Be/Ge co-doped zinc-blende AlN (16.7% Be and 16.7% Ge, as fractions of cation sites), stress-free, one quasi-random Al32Be8Ge8N48 cell
functional: r2SCAN+rVV10
effective CN of Al: 4.0
average bond length of Al: 1.880 Å
effective CN of Ge: 4.0
average bond length of Ge: 1.866 Å
effective CN of Be: 3.9
average bond length of Be: 1.807 Å

Si dangling bond (backed by three O) with added O near the interface of SiO2 on Si(110), 4.3 Å into the amorphous SiO2 from interface 2
functional: DFT-HSE06
remark: one site in one model
net magnetic moment (spin only) in charge state -1: 0.00 μ_B
O–Si bond length, the shortest bond of the O atom, in charge state -1: 1.528 Å
IAO charge on the oxygen atom (q = -1): -1.04 e

monoclinic HfO2 (space group P21/c), Ti on Hf's site next to a vacancy of O, in its lowest form at each charge
functional: DFT-r2SCAN
remark: the supercell may bias an open shell's anisotropy; not checked against measurements
lowest eigenvalue of the elastic dipole tensor in charge state 0 (positive for lattice expansion): -7.4 eV
intermediate eigenvalue of the elastic dipole tensor in charge state 0 (positive for lattice expansion): -4.0 eV
maximum eigenvalue of the elastic dipole tensor Pij for q = 0 (positive = expansive): -2.3 eV

gaseous MoCpBr, name: bromo(cyclopentadienyl)molybdenum
functional: binary-encounter-Bethe (BEB) theory on G0W0 levels//ωB97X-D3(BJ)
remark: not checked against measurements
total EI cross section (8 eV): 0.333 Å²
total EI cross section (10 eV): 1.27 Å²
total EI cross section (12 eV): 3.15 Å²
total EI cross section (15 eV): 6.31 Å²
total EI cross section (20 eV): 11.3 Å²
total EI cross section (30 eV): 17.7 Å²